Formula & Case & Functional & Remark & IAO partial charge on Al in the ground state [e] \\
\hline
amorphous InGaZnO$_{4}$ with an amorphous Al$_{2}$O$_{3}$ overlayer & Al atom (bonded to 4 O at 1.73 to 1.79 Å; 2.3 Å from the defect's centre; 3.4 Å into the amorphous Al2O3 from the interface) at an O vacancy with added H (charge +3; 3.4 Å into the amorphous Al2O3 from the interface) in a stack & HSE06 hybrid DFT & one small model of the interface; includes a wider rearrangement of the stack; atoms move off their sites; the passivant doesn't stay bonded at the defect & 1.34 \\